bare monoclinic HfO2(-111), C atom (bonded to 3 H and C; one of 2 alike) of intact adsorbed Ru(EtCp)2, coverage 0.76 per nm² by r²SCAN ΔSCF on r²SCAN+rVV10 geometries (remark: its lab check passed, but had no case like this) -> core-level C 1s binding energy (from the vacuum level of the adsorbate-free surface, calibrated to one measured line) 290.32 eV
gas-phase dissociative ionization e⁻ + InMe2(OCH2CF3) → InMe(OCH2CF3) + CH3⁺ + 2 e⁻ by PBE0-D3(BJ)//ωB97X-D3(BJ) (remark: not checked against measurements) -> thermochemical threshold energy at 0 K 12.57 eV
AlH2(acac) adsorbed on Al-terminated RuAl(100), acac: acetylacetonate by optB88-vdW//rev-vdW-DF2 (remark: the same calculation in rev-vdW-DF2 missed its lab check on binding energies) -> harmonic free energy of adsorption at 10 Pa (200 °C) -1.41 eV, harmonic free energy of adsorption at 10 Pa (300 °C) -1.07 eV, harmonic free energy of adsorption at 10 Pa (400 °C) -0.74 eV
zinc-blende ZnSe, Hf at the Zn position by r2SCAN meta-GGA (remark: the spin is unsure) -> unpaired electrons (charge +2) 0.0, unpaired electrons (charge +1) 1